Calculations on a free-standing (010) slab of polar orthorhombic (Pca21) Hf₀.₅Zr₀.₅O₂ with 6 cation layers (polar c axis, layer-by-layer Hf/Zr ordering, 2 adsorbed H₂O per face per 27 Å² surface unit cell) with r2SCAN+rVV10 (remark: not checked against measurements) yield an effective coordination number in cation layer 1 (counted from the surface, mean of both faces) of 6.8, an effective coordination number in cation layer 2 (counted from the surface, mean of both faces) of 6.8 and an effective coordination number in cation layer 3 (counted from the surface, mean of both faces) of 6.8.
With r2SCAN+rVV10, we obtain for a free-standing (011) film of 8 cation layers cut from polar orthorhombic (Pca21) ZrO2 (polar axis c, in-plane lattice relaxed, with areas as cut, bare, faces named by its polarization as cut) (remark: not checked against measurements; the film left that phase as it relaxed, and what it became depends on the search) an effective coordination number in cation layer 1 (counted from the polarization's positive face) of 5.9, an effective coordination number in cation layer 2 (counted from the polarization's positive face) of 6.7, an effective coordination number in cation layer 3 (counted from the polarization's positive face) of 6.6, an effective coordination number in cation layer 4 (counted from the polarization's positive face) of 6.6, an effective coordination number in cation layer 5 (counted from the polarization's positive face) of 6.6 and an effective coordination number in cation layer 6 (counted from the polarization's positive face) of 6.6.
Calculations on an antipolar o-HfO₂ (010) film (Pbca, freestanding, 6 cation layers thick) (lattice allowed to relax in the film plane, areas evaluated as cut, nothing adsorbed, axes of the 10.0 × 5.2 × 5.0 Å cell) with r2SCAN+rVV10 (remark: not checked against measurements) yield an effective coordination number in cation layer 1 (counted from the surface, mean of both faces) of 5.1, an effective coordination number in cation layer 2 (counted from the surface, mean of both faces) of 6.7 and an effective coordination number in cation layer 3 (counted from the surface, mean of both faces) of 6.9.